{"formula": "amorphous InGaZnO4 (cooled at 270 K/ps)", "case": "Zn atom (neighbours O at 1.88, 1.90 and 1.92 Å; nearest metal Ga at 2.80 Å; 2.3 Å from the defect) at an O vacancy (charge +1; the missing O was bonded to 1 In and 3 Zn; nearest metals In at 1.6 Å, Zn at 1.9 Å, Zn at 2.3 Å, Zn at 2.4 Å and Ga at 3.6 Å)", "xc": "HSE06 on r2SCAN geometries", "remark": "not checked against measurements; a learned potential made the glass; the isotropic part lacks core polarization; this form is never the stable one in HSE06", "A_iso(⁶⁷Zn) [MHz]": -7.8, "smallest-magnitude ⁶⁷Zn A-tensor principal component [MHz]": -5.1, "intermediate-magnitude principal value of the ⁶⁷Zn hyperfine tensor [MHz]": -8.4, "principal ⁶⁷Zn HFCC (largest in magnitude) [MHz]": -10.0}